Calculated properties

AFQMC on cohesion (with the RPA's size correction) run on δ-lithium aluminate finished: cohesive energy from auxiliary-field quantum Monte Carlo = 5.68 eV per atom, fraction of the cohesive energy due to electron correlation = 30 %
AFQMC on cohesion (with the RPA's size correction) run on LiPN2 (I-42d) finished: cohesive energy from auxiliary-field quantum Monte Carlo = 4.64 eV per atom, fraction of the cohesive energy due to electron correlation = 45 %
AFQMC on cohesion (with the RPA's size correction) run on BaSi2B2O8 (P-3) finished: cohesive energy from auxiliary-field quantum Monte Carlo = 6.52 eV per atom, fraction of the cohesive energy due to electron correlation = 28 %
AFQMC on cohesion (with the RPA's size correction) run on barium tetraborate (C2) finished: cohesive energy from auxiliary-field quantum Monte Carlo = 6.63 eV per atom, fraction of the cohesive energy due to electron correlation = 28 %
AFQMC on cohesion (with the RPA's size correction) run on NaCl-type barium sulfide finished: cohesive energy from auxiliary-field quantum Monte Carlo = 4.90 eV per atom, fraction of the cohesive energy due to electron correlation = 28 % [measured: cohesive energy = 217.6 kcal/mol (experimental atomization energy per formula unit)]
AFQMC on cohesion (with the RPA's size correction) run on ordered AgI0.5Br0.5 (P4/mmm) finished: cohesive energy from auxiliary-field quantum Monte Carlo = 2.55 eV per atom, fraction of the cohesive energy due to electron correlation = 47 %
AFQMC on cohesion (with the RPA's size correction) run on LiSrN (P42/mmc) finished: cohesive energy from auxiliary-field quantum Monte Carlo = 3.29 eV per atom, fraction of the cohesive energy due to electron correlation = 53 %
AFQMC on cohesion (with the RPA's size correction) run on PbBrF (P4/nmm) finished: cohesive energy from auxiliary-field quantum Monte Carlo = 3.70 eV per atom, fraction of the cohesive energy due to electron correlation = 42 %
AFQMC on cohesion (with the RPA's size correction) run on magnesium nitride chloride (R-3m) finished: cohesive energy from auxiliary-field quantum Monte Carlo = 3.75 eV per atom, fraction of the cohesive energy due to electron correlation = 38 %
AFQMC on cohesion (with the RPA's size correction) run on aluminum arsenate (P2/c) finished: cohesive energy from auxiliary-field quantum Monte Carlo = 5.15 eV per atom, fraction of the cohesive energy due to electron correlation = 44 %
AFQMC on cohesion (with the RPA's size correction) run on copper thiophosphate (I-42m) finished: cohesive energy from auxiliary-field quantum Monte Carlo = 3.71 eV per atom, fraction of the cohesive energy due to electron correlation = 56 %
AFQMC on cohesion (with the RPA's size correction) run on CsRb2I2Br (I4/mmm) finished: cohesive energy from auxiliary-field quantum Monte Carlo = 2.93 eV per atom, fraction of the cohesive energy due to electron correlation = 27 %
AFQMC on cohesion (with the RPA's size correction) run on barium tellurite (P21/m) finished: cohesive energy from auxiliary-field quantum Monte Carlo = 4.61 eV per atom, fraction of the cohesive energy due to electron correlation = 48 %
AFQMC on cohesion (with the RPA's size correction) run on beta-tellurium trioxide finished: cohesive energy from auxiliary-field quantum Monte Carlo = 3.56 eV per atom, fraction of the cohesive energy due to electron correlation = 70 %
AFQMC on cohesion (with the RPA's size correction) run on PN2H (P212121) finished: cohesive energy from auxiliary-field quantum Monte Carlo = 4.32 eV per atom, fraction of the cohesive energy due to electron correlation = 46 %
AFQMC on cohesion (with the RPA's size correction) run on NaSi2N3 (Cmc21) finished: cohesive energy from auxiliary-field quantum Monte Carlo = 5.41 eV per atom, fraction of the cohesive energy due to electron correlation = 38 %
AFQMC on cohesion (with the RPA's size correction) run on indium(I) bromide (Cmcm) finished: cohesive energy from auxiliary-field quantum Monte Carlo = 2.82 eV per atom, fraction of the cohesive energy due to electron correlation = 47 %
AFQMC on cohesion (with the RPA's size correction) run on SbO(AsO4) (C2/c) finished: cohesive energy from auxiliary-field quantum Monte Carlo = 4.18 eV per atom, fraction of the cohesive energy due to electron correlation = 55 %
AFQMC on cohesion (with the RPA's size correction) run on tricalcium aluminate (I4/mmm) finished: cohesive energy from auxiliary-field quantum Monte Carlo = 5.89 eV per atom, fraction of the cohesive energy due to electron correlation = 31 %
AFQMC on cohesion (with the RPA's size correction) run on CsTlO2 (R-3m) finished: cohesive energy from auxiliary-field quantum Monte Carlo = 3.24 eV per atom, fraction of the cohesive energy due to electron correlation = 67 %
AFQMC on cohesion (with the RPA's size correction) run on AgPN2 (I-42d) finished: cohesive energy from auxiliary-field quantum Monte Carlo = 4.17 eV per atom, fraction of the cohesive energy due to electron correlation = 56 %
AFQMC on cohesion (with the RPA's size correction) run on cadmium dolomite (Mg0.5Cd0.5CO3) finished: cohesive energy from auxiliary-field quantum Monte Carlo = 5.31 eV per atom, fraction of the cohesive energy due to electron correlation = 35 %
AFQMC on cohesion (with the RPA's size correction) run on CsK2P (Fm-3m) finished: cohesive energy from auxiliary-field quantum Monte Carlo = 1.78 eV per atom, fraction of the cohesive energy due to electron correlation = 66 %
AFQMC on cohesion (with the RPA's size correction) run on CsNa2Sb (Fm-3m) finished: cohesive energy from auxiliary-field quantum Monte Carlo = 1.96 eV per atom, fraction of the cohesive energy due to electron correlation = 57 %
AFQMC on cohesion (with the RPA's size correction) run on AgCuCl2 (P3m1) finished: cohesive energy from auxiliary-field quantum Monte Carlo = 2.91 eV per atom, fraction of the cohesive energy due to electron correlation = 41 %
AFQMC on cohesion (with the RPA's size correction) run on SrAs2O6 (P-31m) finished: cohesive energy from auxiliary-field quantum Monte Carlo = 4.70 eV per atom, fraction of the cohesive energy due to electron correlation = 50 %
AFQMC on cohesion (with the RPA's size correction) run on RbAgH2 (Immm) finished: cohesive energy from auxiliary-field quantum Monte Carlo = 2.13 eV per atom, fraction of the cohesive energy due to electron correlation = 44 %
AFQMC on cohesion (with the RPA's size correction) run on CaGeSe2 (Pm) finished: cohesive energy from auxiliary-field quantum Monte Carlo = 3.94 eV per atom, fraction of the cohesive energy due to electron correlation = 40 %
AFQMC on cohesion (with the RPA's size correction) run on α-lithium amide finished: cohesive energy from auxiliary-field quantum Monte Carlo = 3.37 eV per atom, fraction of the cohesive energy due to electron correlation = 36 %
AFQMC on cohesion (with the RPA's size correction) run on cubic antiperovskite Mg3SbN finished: cohesive energy from auxiliary-field quantum Monte Carlo = 3.28 eV per atom, fraction of the cohesive energy due to electron correlation = 49 %
AFQMC on cohesion (with the RPA's size correction) run on B1 lead telluride finished: cohesive energy from auxiliary-field quantum Monte Carlo = 3.26 eV per atom, fraction of the cohesive energy due to electron correlation = 59 % [measured: cohesive energy = 465 kJ/mol (heats of formation)]
AFQMC on cohesion (with the RPA's size correction) run on indium antimonate (Cmmm) finished: cohesive energy from auxiliary-field quantum Monte Carlo = 4.42 eV per atom, fraction of the cohesive energy due to electron correlation = 50 %